HSE06@PBE run on MoS2, sheet finished: valence band maximum below the vacuum level = 6.04 eV